First-principles data

We ran DFT-PBEsol on NaMnFeAs2 (Cmme) and found that its mass per unit volume is 5.505 g/cm³, its mean nearest-neighbour (NN) spacing is 2.501 angstrom, its lattice parameter a is 5.204 angstrom, its cell length b is 12.63 angstrom, its cell length c is 5.205 angstrom and its average bond length from Na to its 20 closest atoms is 3.438 angstrom.